Calculated properties

formula	space group	functional	total magnetic moment per atom [μB per atom]
Al6Zn6Y2Gd	Fmmm	HISS	0.48